Simulation summary

compound; symmetry; method; K0 [GPa]
TaW5Ti2; I4/mmm; PBEsol; 249